Computed values

crystal & symmetry & theory & mean density of states in a window of roughly ±0.2 eV centred on EF [states/eV per atom] \\
\hline
MoAlB3 & Cm & GGA-PBEsol & 0.070 \\